Calculated properties

[r²SCAN] Cs2LiAlCl6 in Fm-3m, at 1.5 GPa: lowest zone-center optical phonon frequency (negative if imaginary) = 66.58 cm^-1, mean clamped-ion dielectric constant = 2.959, zero-frequency electronic refractive index (directional average) = 1.720, birefringence Δn (n_e − n_o) = 0.000